a single Sb adatom on Al(110)
functional: r2SCAN+rVV10
nearest-neighbour distance to Al at the saddle point for the most facile hop: 2.58 Å
saddle-point height over the outermost atom of the clean surface, lowest-energy hopping path: 2.02 Å
atoms-in-molecules (AIM) charge at the saddle point of the minimum-barrier hop: -1.18 e
adatom spin moment magnitude (Hirshfeld) at the lowest-barrier hopping saddle point: 0.00 Bohr magnetons

In2O3 in the amorphous state, O atom (bonded to 4 In at 2.08 to 2.58 Å), non-defective cell, melt-quench realization 5
functional: r²SCAN
remark: such values missed their lab check; a learned potential made the glass
¹⁷O quadrupolar coupling constant C_Q: 4.55 MHz
asymmetry parameter of the nuclear quadrupole interaction: 0.40

one Ne atom on free-standing graphene with a trivacancy
functional: RPBE-D3(0) on r2SCAN+rVV10 geometries
remark: r2SCAN+rVV10 missed its lab check on the few such cases measured; assumes that the spin changes freely; partly strain, at r2SCAN+rVV10's lattice constant
penetration barrier relative to the physisorption minimum: 3.22 eV

iridium monosilicide (Pnma), Mn diffusing by the vacancy mechanism, substitutional on the Ir site, paired with an Ir vacancy, b < a < c setting
functional: optB86b-vdW on r2SCAN geometries
remark: not checked against measurements
solute–vacancy binding energy (positive = attractive): 0.01 eV

hydroxylated α-Al2O3(0001) (15.3 bridging OH/nm²), ordered monolayer of the aminosilane C10H12F5NSi (O-H* + R-SiMe2(NMe2) → O-SiMe2R* + HNMe2, R = pentafluorophenyl)
functional: optB88-vdW on rev-vdW-DF2 geometries
remark: not checked against measurements; a small difference, which magnifies errors
reaction energy per additional molecule as coverage goes from 2.04 to 2.56 nm⁻² (negative if favourable): 0.7 eV

(0001) surface of β-Si3N4 with NH2 and NH coverages of 6.0 and 6.0 nm⁻², O atom (in a molecule with no bond to the surface; bonded to H and O; donating an H bond to N; one of 2 alike) of intact adsorbed H2O2, adsorbed at a surface density of 0.67 × 10¹⁴ per cm²
functional: PBEsol ΔSCF on r2SCAN+rVV10 geometries
remark: not checked against measurements; less sure, as electrons probably drifted into a level that the hole pulls down
O 1s core-level shift (CLS) referenced to the O with H and O as bonded neighbors in isolated gas-phase H2O2: -4.27 eV

gaseous VO(OEt)3⁻, doublet, anion of: triethoxooxovanadium
functional: ωB97X-D3(BJ)
Hirshfeld charge of the vanadium atom: 0.48 e
Hirshfeld partial charge on the terminal oxygen bound to the central vanadium: -0.46 e
least positive Hirshfeld charge on one ethoxo ligand: -0.36 e
most positive Hirshfeld charge on one ethoxo ligand: -0.32 e
Hirshfeld atomic spin population of vanadium: 0.95
Hirshfeld atomic spin population of the lone oxygen atom on the central vanadium: -0.05

pristine rutile TiO2(110), etch step *TiCl + HCl(g) → *TiCl-Cl + H (on 1 O) (HCl splitting its H-Cl bond; once the site has reacted with 1 HCl), surface area of 1.15 nm² per cell
functional: rev-vdW-DF2//r2SCAN+rVV10
remark: not checked against measurements; sensitive to the slab's thickness
energy of adsorption before the reaction step (negative if bound): -0.58 eV